Compound & Symmetry & System & Method & Remark & ¹⁷O A-tensor eigenvalue of smallest magnitude [MHz] & Intermediate-magnitude principal value of the ¹⁷O hyperfine tensor [MHz] & ¹⁷O principal hyperfine coupling constant (largest in magnitude) [MHz] & Core spin-polarisation contribution to A$_{iso}$(¹⁷O) [MHz] \\
\hline
hexagonal germania & - & hydrogen interstitial paired with fluorine incorporated on the oxygen sublattice, charge +1, spin 1/2, about C1 symmetry, nucleus: O with 2 Ge at 1.75 to 1.76 Å, 1.76 Å from the atom with the most spin & HSE06 & this charge is never the stable one & -20.9 & -22.6 & -81.7 & 15.8 \\
rutile titanium dioxide & - & technetium incorporated on the titanium sublattice, charge -1, spin 1, about D2h symmetry, nucleus: O with 2 Ti at 1.87 to 1.94 Å and 1 Tc at 2.05 Å, 2.05 Å from the atom with the most spin, mean of 4 alike & HSE06 & - & 1.23 & 3.06 & -5.55 & 1.74 \\
alpha-aluminum oxide & R-3c & zinc incorporated on the aluminum sublattice paired with nitrogen incorporated on the oxygen sublattice, charge +1, spin 1/2, about C1 symmetry, nucleus: O with 1 N at 1.42 Å, 1 Zn at 1.97 Å and 2 Al at 1.99 to 2.16 Å, 1.42 Å from the atom with the most spin & HSE06 & this charge is never the stable one & 7.20 & 10.8 & -60.9 & 16.6 \\
monoclinic zirconium dioxide & - & technetium incorporated on the zirconium sublattice, charge +2, spin 1/2, about C1 symmetry, nucleus: O with 1 Tc at 2.15 Å, 3 Zr at 2.18 to 2.31 Å and 2 O at 2.38 to 2.44 Å, 2.15 Å from the atom with the most spin & HSE06 & - & 1.15 & -2.43 & 8.84 & -1.92 \\
monoclinic HfO2 & P21/c & Lu on Hf's site next to Ti on Hf's site, charge +1, spin 1, about C1 symmetry, nucleus: O with 3 Hf at 2.03 to 2.16 Å, 4.04 Å from the atom with the most spin & HSE06 & - & -0.29 & -0.99 & -18.5 & 5.18 \\
InGaZnO4 & P2/m & Rh on Ga's site, Ga and Zn ordered in rows, charge -1, spin 1/2, about Cs symmetry, nucleus: O with 2 Ga at 1.87 to 2.15 Å and 2 Zn at 1.99 Å, 3.67 Å from the atom with the most spin & HSE06 & - & -7.22 & -7.25 & -10.6 & 0.66 \\
hexagonal La2O3 & P-3m1 & Ge on La's site next to Si on La's site, charge +1, spin 1/2, about C1 symmetry, nucleus: O with 1 Si at 1.67 Å and 2 La at 2.42 to 2.43 Å, 2.77 Å from the atom with the most spin & HSE06 & this charge is never the stable one & -31.8 & -32.0 & -50.2 & 4.44 \\
monoclinic gallium(III) oxide & - & carbon incorporated on the oxygen sublattice paired with carbon incorporated on the oxygen sublattice, charge +1, spin 1/2, on the O site with 3 Ga at a mean 1.91 Å and the O site with 3 Ga at a mean 1.91 Å, about Ci symmetry, nucleus: O with 4 Ga at 1.87 to 2.05 Å, 2.8 Å from the atom with the most spin, mean of 2 alike & HSE06 & - & 5.47 & 5.80 & -10.3 & 4.17 \\
zinc oxide (ZnO) & - & nickel incorporated on the zinc sublattice, charge 0, spin 1, about Cs symmetry, nucleus: O with 4 Zn at 1.97 to 1.98 Å, 4.95 Å from the atom with the most spin & HSE06 & - & -0.52 & -0.52 & -1.13 & 0.10 \\
HfZrO4 & Pc & La on Hf's site next to interstitial H, polar orthorhombic phase, Hf and Zr in alternate (001) planes, charge +1, spin 1/2, about C1 symmetry, nucleus: O with 1 O at 2.07 Å, 2 Hf at 2.20 to 2.25 Å and 2 Zr at 2.20 to 2.35 Å, 2.07 Å from the atom with the most spin & HSE06 & a lower, rearranged state exists & -5.10 & -5.50 & -205 & 57.2 \\
zircon (ZrSiO$_{4}$) & - & nitrogen incorporated on the oxygen sublattice paired with fluorine incorporated on the oxygen sublattice, charge -1, spin 1/2, about Cs symmetry, nucleus: O with 1 Si at 1.61 Å and 2 Zr at 2.19 to 2.21 Å, 2.21 Å from the atom with the most spin, mean of 2 alike & HSE06 & this charge is never the stable one & 2.25 & 7.67 & 8.10 & 0.64 \\
tetragonal STO & - & gold incorporated on the titanium sublattice, charge 0, spin 1/2, about C1 symmetry, nucleus: O with 1 Ti at 1.87 Å, 1 Au at 2.14 Å and 3 Sr at 2.54 to 2.89 Å, 2.14 Å from the atom with the most spin & HSE06 & this charge is never the stable one; some of the distortion may be the host's own & -82.6 & -82.7 & -182 & 27.9 \\
low quartz (silica) & - & sodium interstitial paired with nitrogen incorporated on the oxygen sublattice, charge +1, spin 1/2, about C1 symmetry, nucleus: O with 2 Si at 1.61 Å, 2.67 Å from the atom with the most spin & HSE06 & - & -6.82 & -7.03 & -20.4 & 3.27 \\
magnesium oxide (MgO) & - & nitrogen incorporated on the oxygen sublattice paired with boron incorporated on the magnesium sublattice, charge -1, spin 1/2, about Cs symmetry, nucleus: O with 1 B at 1.50 Å and 5 Mg at 2.10 to 2.35 Å, 1.5 Å from the atom with the most spin & HSE06 & this charge is never the stable one & -86.4 & -88.4 & -111 & 3.73 \\
hafnium silicate (HfSiO$_{4}$) & I4$_{1}$/amd & antimony incorporated on the hafnium sublattice, charge 0, spin 1/2, about D2d symmetry, nucleus: O with 1 Si at 1.63 Å, 1 Sb at 2.15 Å and 1 Hf at 2.23 Å, 2.15 Å from the atom with the most spin, mean of 4 alike & HSE06 & this charge is never the stable one & -74.1 & -74.4 & -116 & 10.3 \\